First-principles data

Q: What does DFT (PBEsol) give for a sheet of CdF2?
A: The conduction band minimum below the vacuum level is 4.87 eV.

Task: estimate the DFT (PBE) result for hexagonal CsMgCl3 (-1.5% biaxial strain in the (0001) plane).
Answer: E_strained − E_unstrained 2.099 meV atom⁻¹ and average in-plane stress (tensile positive) -0.515 GPa

Q: What does DFT (PBE) give for tetragonal IrCo2Ni (#123) (at 12 GPa)?
A: The volume change is -4.804 %.

Task: estimate the HSEsol result for tetragonal Ca2HfRuO6 (#123) (remark: doubtful).
Answer: net spin moment 0.21 μB/atom

Q: What does DFT (PBE) give for GaAlO3 (R3m)?
A: The effective mass of electrons is 0.28 m_e.

Task: estimate the DFT (PBE) result for a freestanding sheet of PtS2.
Answer: mean NN distance 2.403 Å, thickness between the outermost atoms 2.464 Å, unit cell dimension a 3.573 Å and mean bond length between the S site and its 3 nearest neighbours 2.403 Å

Task: estimate the DFT (PBEsol) result for tetragonal Hg2TeS (#123) (at 1 GPa).
Answer: DOS within ~0.2 eV of EF 0.449 states/eV per atom and Fermi-surface average of vF 7.058 10⁵ m/s

Task: estimate the DFT (PBEsol) result for rhombohedral BiFeO3 (#161) (+0.5% biaxial strain in the (0001) plane) (remark: not the ground state).
Answer: strain perpendicular to the (0001) plane -0.518 %

Task: estimate the r2SCAN meta-GGA result for monoclinic Y3ScSi6N8O6 (#8) (remark: doubtful: it includes the strain energy of another functional's geometry).
Answer: ΔHf -2.34 eV/atom

Task: estimate the optB88-vdW result for rhombohedral WTe2 (#160).
Answer: mean atomic volume 27.4 Å3/atom

Q: What does DFT (PBE) give for orthorhombic Au3Pd (#59)?
A: The DOS within ~0.2 eV of EF is 0.296 states/eV per atom.

Q: What does DFT (PBE) give for tetragonal TiNbN2 (#123) (+2% uniaxial strain along [100]) (remark: doubtful)?
A: The E_strained − E_unstrained is 3.288 meV atom⁻¹.

Task: estimate the r2SCAN meta-GGA result for hexagonal Zn3TlPAs2 (#187) (-0.5% biaxial strain in the (0001) plane).
Answer: unit cell dimension a 3.933 Å, c-axis length 11.24 Å, ρ_calc 6.410 g/cm^3, mean NN distance 2.499 Å, d_min(P–first shell) 2.270 Å and largest P–ligand distance in the first coordination shell 2.407 Å

Q: What does PET-OMAD-S (machine-learned potential) give for orthorhombic Cu3BiP2Cl2 (#42) (at 3 GPa)?
A: The mean atomic volume is 18.7 Å3/atom.

Q: What does DFT-LDA give for tetragonal FeMn2Ni3 (#99) (remark: doubtful)?
A: The DOS within ~0.2 eV of EF is 1.479 states/eV per atom, the spin polarization P close to the Fermi level is -5.92 % and the largest on-site spin moment is 1.613 μB.

Q: What does MACE-MPA-0 (machine-learned potential) give for cubic PdSnSe (#198)?
A: The polycrystalline P-wave velocity is 3.672 km/s, the speed of sound (shear waves, polycrystal) is 1.817 km/s and the Debye characteristic temperature from elastic data is 217.1 K.